Simulation summary

Compound & Space group & System & Theory & Remark & Substitutional energy [eV] \\
\hline
RbFe$_2$As$_2$ & I4/mmm & strontium at the rubidium position (SrRb), substitution level 1/5 & PET-OMat-S (machine-learned potential) & - & -0.75 \\
HfTa$_2$NbN$_4$ & P-6m2 & zirconium at the hafnium position (ZrHf), substitution level 1/4 & PET-OMAD-S (machine-learned potential) & - & -0.17 \\
HfZrTaSe$_6$ & - & iodine at the selenium position (ISe) (next to 2 Ta and 1 Zr) in a sheet, substitution level 1/18 & PW91 & doubtful: it includes the strain energy of another functional's geometry & 0.14 \\
calcium diazenide & I4/mmm & oxygen at the nitrogen position (ON), substitution level 1/16 & r2SCAN meta-GGA & - & -1.65 \\
Bi$_2$Sb$_2$S$_3$Te$_3$ & - & germanium at the antimony position (GeSb) (site 1 of 2) in a sheet, substitution level 1/4 & PW91 & doubtful: it includes the strain energy of another functional's geometry & 0.61 \\
tetragonal lanthanum oxychloride & - & nitrogen at the oxygen position (NO), substitution level 1/8 & DFT (PBE) & - & 5.73 \\
ordered Ga$_{0.75}$Al$_{0.25}$Sb & Pm & indium at the aluminum position (InAl) (site 1 of 2), substitution level 1/4 & DFT (PBE) & - & 0.16 \\
CrMn$_2$Te$_3$ & P-1 & indium at the chromium position (InCr), substitution level 1/4 & DFT (PBEsol) & - & 0.36 \\
TaNbC & P3m1 & tungsten at the niobium position (WNb), substitution level 1/9 & DFT (PBEsol) & - & 0.56 \\
Sc2S3 & C2/m & Br substituting for S (site 1 of 2), 1 in 18 & PET-OMat-S (machine-learned potential) & - & 0.16 \\
2H epsilon-gallium(II) selenide & - & germanium at the gallium position (GeGa) (site 1 of 2), substitution level 1/16 & SevenNet-0 (machine-learned potential) & doubtful: it includes the strain energy of another functional's geometry & 0.63 \\
MgCd$_4$ZnSe$_6$ & Pm & antimony at the selenium position (SbSe) (site 2 of 6), substitution level 1/12 & PBEsol+D3(BJ) & doubtful: it includes the strain energy of another functional's geometry & 2.32 \\
2H-molybdenum(IV) sulfide & P6$_3$/mmc & chlorine at the sulfur position (ClS), +3.6% biaxial strain in the (0001) plane, 1/16 doping & PBE+D3(BJ) & - & 1.09 \\
trigonal Te & P3121 & I substituting for Te, 1 in 27 & SevenNet-l3i5+D3(BJ) (machine-learned potential) & doubtful: it relaxed to a cell whose proportions differ from the given one's by over 8% & -0.48 \\
InAl$_2$N$_3$ & P3m1 & gallium at the aluminum position (GaAl) (site 2 of 4), substitution level 1/12 & DFT-LDA & doubtful: it includes the strain energy of another functional's geometry & 1.84 \\
ordered AlAs$_{0.75}$Sb$_{0.25}$ & Pmm2 & tellurium at the antimony position (TeSb), substitution level 1/4 & PBE+D3(BJ) & doubtful: it includes the strain energy of another functional's geometry & 0.40 \\